First-principles data

Y3RhZn2 (space group P4/mmm)
functional: DFT (r2SCAN)
ρ_calc: 6.379 g/cm3
mean nearest-neighbour distance: 3.017 angstrom
cell length a: 3.516 angstrom
unit cell dimension c: 10.54 angstrom
mean distance d_avg of the 8 nearest atoms from the Rh site: 2.978 angstrom

ZnSiO3 (space group R3c, No. 161)
functional: MACE-MPA-0+D3(BJ) (machine-learned potential)
c44: 118.4 GPa
ν (Hill average): 0.261
longitudinal wave velocity of the polycrystalline aggregate: 8.631 km s⁻¹
polycrystalline shear wave velocity: 4.907 km s⁻¹
Debye temperature from elastic wave velocities: 794.1 K

ScAu2Zn (space group Fm-3m)
functional: hybrid DFT (HSE06)
atomic volume: 17.6 A^3/atom

SrCaNI (space group P-3m1, No. 164)
functional: DFT-PBEsol
c33: 92.76 GPa
c44: 27.61 GPa
ν (Hill average): 0.247
longitudinal wave velocity of the polycrystalline aggregate: 4.469 km s⁻¹
polycrystalline shear wave velocity: 2.591 km s⁻¹
Debye temperature from elastic wave velocities: 296.6 K